First-principles data

r2SCAN+rVV10 shifted to the HSE06 gap gives triclinic C₂₆H₃₆Al₂Cl₆N₂ in P1̄ a computed absorption onset relative to the band gap of 0.02 eV, an energy at which direct absorption first reaches 10 per micrometre of 2.30 eV, an optical absorption coefficient for vertical transitions at a wavelength of 589 nm of 2.2 per μm and an ideal PCE at 0.5 μm absorber thickness (direct transitions only) of 10.5 %.
r2SCAN+rVV10 shifted to the HSE06 gap gives δ-GaSe a computed absorption onset relative to the band gap of 0.25 eV, an energy at which direct absorption first reaches 10 per micrometre of 3.56 eV, an optical absorption coefficient for vertical transitions at a wavelength of 589 nm of 0.98 per μm and an ideal PCE at 0.5 μm absorber thickness (direct transitions only) of 17.7 %.
r2SCAN+rVV10 shifted to the HSE06 gap predicts that monoclinic Tl₂InGaI₄ in P2/m has a computed absorption onset relative to the band gap of 0.40 eV, an energy at which direct absorption first reaches 10 per micrometre of 2.92 eV, an optical absorption coefficient for vertical transitions at a wavelength of 589 nm of 0.84 per μm and an ideal PCE at 0.5 μm absorber thickness (direct transitions only) of 17.8 %.
r2SCAN+rVV10 shifted to the HSE06 gap predicts that tetragonal TlBaNpS₄ in I4mm has a computed absorption onset relative to the band gap of 0.05 eV, an energy at which direct absorption first reaches 10 per micrometre of 1.77 eV, an optical absorption coefficient for vertical transitions at a wavelength of 589 nm of 17 per μm and an ideal PCE at 0.5 μm absorber thickness (direct transitions only) of 30.6 %.
r2SCAN shifted to the HSE06 gap predicts that wurtz-stannite Cu₂HgSiSe₄ has a computed absorption onset relative to the band gap of 0.07 eV, an energy at which direct absorption first reaches 10 per micrometre of 2.08 eV, an optical absorption coefficient for vertical transitions at a wavelength of 589 nm of 10 per μm and an ideal PCE at 0.5 μm absorber thickness (direct transitions only) of 30.2 %.
r2SCAN+rVV10 shifted to the HSE06 gap predicts that triclinic CePdCl₆ in P1̄ has a computed absorption onset relative to the band gap of 0.08 eV, an energy at which direct absorption first reaches 10 per micrometre of 2.43 eV, an optical absorption coefficient for vertical transitions at a wavelength of 589 nm of 4.4 per μm and an ideal PCE at 0.5 μm absorber thickness (direct transitions only) of 21.9 %.
r2SCAN+rVV10 shifted to the HSE06 gap gives monoclinic CsOsOBr₄ in C2/m a computed absorption onset relative to the band gap of 0.06 eV, an energy at which direct absorption first reaches 10 per micrometre of 1.20 eV and an ideal PCE at 0.5 μm absorber thickness (direct transitions only) of 4.7 %.
r2SCAN shifted to the HSE06 gap gives monoclinic Sr₂La₃PaN₆ in C2/m a computed absorption onset relative to the band gap of 0.21 eV, an energy at which direct absorption first reaches 10 per micrometre of 2.16 eV, an optical absorption coefficient for vertical transitions at a wavelength of 589 nm of 8.1 per μm and an ideal PCE at 0.5 μm absorber thickness (direct transitions only) of 22.9 %.
r2SCAN+rVV10 shifted to the HSE06 gap predicts that Ag4Br3Cl in Pmmn has a computed absorption onset relative to the band gap of 0.29 eV, an energy at which direct absorption first reaches 10 per micrometre of 4.36 eV, an optical absorption coefficient for vertical transitions at a wavelength of 589 nm of 0.00 per μm and an ideal PCE at 0.5 μm absorber thickness (direct transitions only) of 7.6 %.
r2SCAN shifted to the HSE06 gap predicts that CuNb13O33 in C2/m has a computed absorption onset relative to the band gap of 0.41 eV, an energy at which direct absorption first reaches 10 per micrometre of 4.46 eV, an optical absorption coefficient for vertical transitions at a wavelength of 589 nm of 0.00 per μm and an ideal PCE at 0.5 μm absorber thickness (direct transitions only) of 10.7 %.
r2SCAN+rVV10 shifted to the HSE06 gap predicts that monoclinic Rb₂PbUTe₄ in P2/m has a computed absorption onset relative to the band gap of 0.38 eV, an energy at which direct absorption first reaches 10 per micrometre of 2.31 eV, an optical absorption coefficient for vertical transitions at a wavelength of 589 nm of 1.7 per μm and an ideal PCE at 0.5 μm absorber thickness (direct transitions only) of 18.8 %.
r2SCAN+rVV10 shifted to the HSE06 gap predicts that Ba2CeMnS5 in Cmc21 has a computed absorption onset relative to the band gap of 0.07 eV, an energy at which direct absorption first reaches 10 per micrometre of 2.04 eV, an optical absorption coefficient for vertical transitions at a wavelength of 589 nm of 13 per μm and an ideal PCE at 0.5 μm absorber thickness (direct transitions only) of 28.6 %.
r2SCAN+U+rVV10 shifted to the HSE06 gap gives trigonal TlAgMnCl₆ in P312 a computed absorption onset relative to the band gap of 0.49 eV, an energy at which direct absorption first reaches 10 per micrometre of 1.83 eV, an optical absorption coefficient for vertical transitions at a wavelength of 589 nm of 25 per μm and an ideal PCE at 0.5 μm absorber thickness (direct transitions only) of 19.2 %.
r2SCAN+rVV10 shifted to the HSE06 gap gives Fr2EuBr4 in I4/mmm a computed absorption onset relative to the band gap of 0.30 eV, an energy at which direct absorption first reaches 10 per micrometre of 3.84 eV, an optical absorption coefficient for vertical transitions at a wavelength of 589 nm of 0.00 per μm and an ideal PCE at 0.5 μm absorber thickness (direct transitions only) of 4.3 %.
r2SCAN+rVV10 shifted to the HSE06 gap predicts that CsCeNiS3 in Cmcm has a computed absorption onset relative to the band gap of 0.09 eV, an energy at which direct absorption first reaches 10 per micrometre of 1.91 eV, an optical absorption coefficient for vertical transitions at a wavelength of 589 nm of 34 per μm and an ideal PCE at 0.5 μm absorber thickness (direct transitions only) of 27.4 %.
r2SCAN+rVV10 shifted to the HSE06 gap predicts that monoclinic PtTe₂S₆ in C2/m has a computed absorption onset relative to the band gap of 0.24 eV, an energy at which direct absorption first reaches 10 per micrometre of 2.17 eV, an optical absorption coefficient for vertical transitions at a wavelength of 589 nm of 9.0 per μm and an ideal PCE at 0.5 μm absorber thickness (direct transitions only) of 26.9 %.